First-principles data

Calculations on the 119Sn Mössbauer spectrum of AlSnF5 (Immm) with DFT-r2SCAN yield a Sn Mössbauer isomer shift with respect to CaSnO3 or SnO2 of 4.70 mm/s, a Sn quadrupole splitting of 0.46 mm/s, an EFG tensor eigenvalue Vzz for Sn of -5.11 ×10²¹ V/m² and a (Vxx − Vyy)/Vzz at the Sn site of 0.71. Calculations on LuAg4 (I4/m) with DFT-r2SCAN yield an absorption cross section per particle volume (C_abs/V) for a small sphere immersed in water, 400 to 700 nm of 18 μm²/μm³ and an absorption cross section per particle volume (C_abs/V) for a small sphere immersed in water, 700 to 1350 nm of 4.2 μm²/μm³. With r2SCAN+SOC, we obtain for defect chalcopyrite HgGa2S4 (I-4) a spin-orbit splitting energy Δ0 of the valence band of 0.060 eV, a VB spin splitting of 0.00 meV, a spin-splitting parameter α of the valence band of 0.14 eV Å, a conduction-band spin splitting of 0.00 meV and a coefficient α of the linear-in-k spin splitting in the conduction band of 0.05 eV Å. Calculations on LaRuAl11 (C2/m) with DFT-r2SCAN yield an unscreened free-carrier plasma energy ħω_p of 5.01 eV, a minimum Drude plasma frequency over polarization directions of 4.00 eV, a lowest volume plasmon energy Ep of 15.47 eV, a −ε1/ε2 at 633 nm of 0.53, an opaque-surface solar absorptance α_sol of 28 % and a daylight transmission at 10 nm thickness of 14 %. Calculations on Cs2PIBr6 (Fm-3m) with r2SCAN+rVV10 yield an average volume per atom of 36.0 Å³/atom. With DFT-r2SCAN, we obtain for ZrNi4B4 (P42/nmc) a D(EF) of 0.47 per eV per atom. Calculations on Fe6NiRh (Cmmm) with DFT-r2SCAN yield a Fe 3d partial density of states at the Fermi level per eV per Fe atom of 0.35, a Ni 3d partial density of states at the Fermi level per eV per Ni atom of 0.56 and a Rh 4d partial density of states at the Fermi level per eV per Rh atom of 0.19. With DFT-r2SCAN, we obtain for zinc hydroxide fluoride (Pnma) a hole mass along the b-axis of 0.71 m₀, a hole mass parallel to the c-axis of 5.2 m₀ and a hole effective mass along the a axis of 17 m₀. Calculations on Ba3SrNi2 (C2/m) with r2SCAN+rVV10 yield a distance between nearest nickel atoms of 2.28 angstrom, a nearest-neighbour Ba–Ni distance of 2.95 angstrom and a nearest-neighbour Sr–Ni distance of 3.01 angstrom. With DFT-r2SCAN, we obtain for Zr4CuC2N (R-3m) an unscreened free-carrier plasma energy ħω_p of 3.35 eV, a minimum Drude plasma frequency over polarization directions of 3.27 eV, a lowest volume plasmon energy Ep of 16.12 eV, an opaque-surface solar absorptance α_sol of 50 %, a daylight transmission at 10 nm thickness of 25 % and a width of the hyperbolic region of 0.00 eV. With DFT-r2SCAN, we obtain for Ca2CoRu3Ge4 (P-4m2) a D(EF) of 0.57 per eV per atom. With r2SCAN+rVV10, we obtain for Rb3Ti3Te11 (P2_1/c) a max. atomic-sphere spin moment ms of 0.37 μB and an energy change from the most favourable altermagnetic order to the most favourable competing order of -2.7 meV per magnetic atom. Calculations on C13H10Cl2N2O (P-1) with r2SCAN+rVV10 shifted to the HSE06 gap yield a refractive index in the long-wavelength limit of 1.84, an ε_inf of 3.38, an optical constant n at 589 nm of 1.91, a birefringence Δn at long wavelengths of 0.471, a Δn at 589 nm of 0.568 and an Abbe number Vd of 13. With DFT-HSE06, we obtain for Ba2NiTeO6 (Fm-3m) a size of the largest magnetic moment inside any nickel atomic sphere of 1.74 μB. With DFT-r2SCAN, we obtain for Cu3ZnW4O16 (P1) a hole eff. mass (8° from a) of 2.4 m₀ and an effective hole mass 7° away from the [1−1−1] direction of 19 m₀. With DFT-r2SCAN, we obtain for TaW2Mo5 (I4/mmm) a shear modulus G of 130 GPa, a Young's modulus (Y) of 336 GPa, a Poisson's ratio ν of 0.30, a crystallographic density Dx of 13.4 g/cm^3, a bulk modulus under hydrostatic loading of 277 GPa and a universal anisotropy index A^U of 0.18.